Calculations on rhombohedral HgCd4S3Te2 (space group R3m, no. 160) (+6.75% [11-20]/[1-100] shear strain) with r2SCAN (remark: without LO-TO splitting) yield a highest-frequency Γ mode without LO–TO splitting of 284 cm-1.
Calculations on Cs2YSbTe4 (space group P2/m) with r2SCAN (remark: without LO-TO splitting) yield a highest-frequency Γ mode without LO–TO splitting of 167 cm-1.
Calculations on GePbN2O (space group Cm) with PBEsol (remark: without LO-TO splitting) yield a highest-frequency Γ mode without LO–TO splitting of 739 cm-1.
With MACE-MPA-0 (machine-learned potential), we obtain for orthorhombic cadmium aluminum selenide (CdAl2Se4) (space group Cccm, no. 66) (remark: without LO-TO splitting) a highest-frequency Γ mode without LO–TO splitting of 386 cm-1.